Formula & Space group & Functional & G-modulus [GPa] & Elastic modulus [GPa] \\
\hline
Ba4Mn2TaSbO11F & Cm & r²SCAN & 80 & 201 \\